DFT results

According to r2SCAN, Co$_5$Ni$_2$Si$_2$Ge$_2$ (space group P3m1, #156) has an atomic volume of 12 A^3/atom.